{"compound": "CsRbSnI₆", "space_group": "P4̄n2, No. 118", "method": "r²SCAN+rVV10", "V/N [A^3/atom]": 43}
{"compound": "PtBrCl", "space_group": "Pmn2₁, No. 31", "method": "r²SCAN+rVV10", "net magnetic moment μ [Bohr magnetons per atom]": 0.0}
{"compound": "K₂AgCuF₆", "space_group": "P2₁/m, No. 11", "method": "DFT-r2SCAN", "largest atomic magnetic moment [μB]": 0.94, "magnetization [T]": 0.09, "spin polarization ratio at the Fermi energy (absolute value) [%]": 5, "lowest energy among non-FM spin configurations, referenced to FM [meV per magnetic atom]": 16}
{"compound": "HgCdS2", "space_group": "P3m1", "method": "DFT-r2SCAN", "V/N [A^3/atom]": 26}
{"compound": "TlLaCo₂O₆", "space_group": "P2₁, No. 4", "method": "r²SCAN+U", "formation enthalpy [eV per atom]": -1.7}
{"compound": "TlLu₂CuS₄", "space_group": "R3m, No. 160", "method": "r²SCAN+rVV10", "formation enthalpy [eV per atom]": -1.6}
{"compound": "Cr₂MnP", "space_group": "I4̄2m, No. 121", "method": "DFT-PBE", "formation enthalpy [eV per atom]": -0.3}
{"compound": "YbHF", "space_group": "P4/nmm", "method": "DFT-r2SCAN", "net magnetic moment μ [Bohr magnetons per atom]": 0.0}